With HSE06 on r2SCAN geometries, we obtain for an O atom (bonded to 2 Ga and 1 Zn; 3.56 Å from the defect) at interstitial H (charge -1; as H on metal; nearest metals Ga at 1.7 Å, Zn at 1.8 Å, Ga at 2.9 Å, Zn at 2.9 Å and Ga at 3.2 Å) in amorphous InGaZnO₄ (remark: such values missed their lab check; a learned potential made the glass; usually not the lowest form at this charge) a quadrupole coupling C_Q of ¹⁷O of 4.50 MHz.